Computed values

[r2SCAN+U] FeMnO₂₄P₆Sb₂Sn in P1, #1 (remark: the magnetic order is undecided): net spin moment = 0.03 μ_B/atom